Task: estimate the HSE06 ΔSCF on r2SCAN geometries result for the V_O-N_O associate in rutile GeO₂ in P4₂/mnm (charge +1, atom: O with 3 Ge at 1.76 to 1.87 Å, 3.9 Å from the defect) (remark: such values missed their lab check).
Answer: O 1s core-level shift relative to the perfect crystal 1.01 eV